SrMgIn3 (I-4m2) by r2SCAN meta-GGA (remark: metallic, and in good metals electrons carry most of the heat) => electronic thermal conductivity from the Wiedemann–Franz law at 300 K 39 W/m-K, Pugh's ratio B/G 1.51, v_l 3.83 km/s, shear-wave speed c_s 2.27 km/s, v_m 2.51 km/s, Θ_D 247 K, minimum phonon thermal conductivity 0.51 W/m-K